First-principles data

[r²SCAN] MoCrIr6 (space group P-6m2): unscreened plasma energy of free electrons = 5.36 eV, least unscreened plasma energy over polarisations = 5.06 eV, sunlight absorbed by an opaque piece = 35 %, daylight through a 10 nm film = 9 %, width of hyperbolic range = 0.00 eV, mean interband ε2 from 800 to 2500 nm = 48
[r²SCAN] tetragonal NbSnV₂ (space group P4/mmm, tetragonal): field gradient Vzz (Nb) = -9.56 ×10²¹ V/m², field gradient's asymmetry (Nb) = 0.00, quadrupole coupling size (Nb) = 74.0 MHz, highest NQR line (Nb) = 12.3 MHz, field gradient Vzz (V) = -5.20 ×10²¹ V/m², field gradient's asymmetry (V) = 0.51
[HSE06] monoclinic Cl₈CuFe₂Rb (space group C2/m, monoclinic): sizes of the largest moments within atomic spheres (Fe) = 3.91 μB, sizes of the largest moments within atomic spheres (Cl) = 0.14 μB
[r2SCAN+U] BaCo2V2O8 (space group R-3): electron mass (in the ab plane) = 2.8 m_e, electron mass (along c) = 10 m_e
[r²SCAN] triclinic AlAu₆Mg₂Zn (space group P-1, triclinic): nearest neighbours (Au–Zn) = 2.61 Å, nearest neighbours (Au–Al) = 2.63 Å, nearest neighbours (Mg–Au) = 2.74 Å
[r²SCAN] monoclinic Ga₄Ir₂Sc₃ (space group C2/m, monoclinic): permittivity at 633 nm (ε1) = 0.80, permittivity at 633 nm (ε2) = 21
[r2SCAN+rVV10 shifted to the HSE06 gap] trigonal GeI₆Sn₂ (space group P-31m, trigonal): theoretical onset above band gap = 0.27 eV, onset of direct absorption at 10 per μm = 3.03 eV, direct absorption at 589 nm = 0.00 per μm, efficiency of an ideal solar cell 0.5 μm thick by direct absorption = 10.2 %
[r²SCAN] cubic Ba₂NdO₆Sb (space group Fm-3m, cubic): electrons per atom (filled shells, Ba 5p) = 5.9, band centre from the valence band top (filled shells, Ba 5p) = -10.98 eV, electrons per atom (filled shells, Nd 5d) = 1.5, band centre from the valence band top (filled shells, Nd 5d) = -2.36 eV, electrons per atom (filled shells, Sb 5s) = 0.7, band centre from the valence band top (filled shells, Sb 5s) = -7.01 eV
[r²SCAN] Zr4In3 (space group P6/mmm): permittivity at 633 nm (ε1) = -0.62, permittivity at 633 nm (ε2) = 23
[r²SCAN] orthorhombic PdZnZr (space group Cmcm, orthorhombic): energy of formation = -0.60 eV per atom
[r²SCAN] NbZnGa2 (space group P4/mmm): interband ε2 (0.5 eV) = 42, interband ε2 (0.75 eV) = 23, interband ε2 (1 eV) = 17, interband ε2 (1.25 eV) = 19, interband ε2 (1.5 eV) = 16, interband ε2 (2 eV) = 16
[r²SCAN] NaLi5F6 (space group C2/m): theoretical band gap = 9.40 eV